Calculated properties

| Compound | Symmetry | Case | Functional | Remark | net spin within the atom's Voronoi cell [electrons] |
|---|---|---|---|---|---|
| monoclinic HfO₂ | - | sulfur–magnesium defect pair (S_O–Mg_Hf), charge -1, spin 1/2, on the O site with 3 Hf at a mean 2.08 Å, about C1 symmetry, nucleus: Hf with 6 O at 2.04 to 2.23 Å and 1 S at 2.75 Å, 2.75 Å from the atom with the most spin | r2SCAN on HSE06 geometries | this charge is never the stable one | 0.048 |
| 4H-SiC | P6₃mc | fluorine–beryllium defect pair (Fᵢ–Be_Si), 4H polytype, charge 0, spin 1/2, on the hexagonal site of Si, about Cs symmetry, nucleus: F with 1 C at 1.48 Å and 1 Be at 1.52 Å, part of the defect, 2.29 Å from the atom with the most spin | PBEsol on HSE06 geometries | - | 0.032 |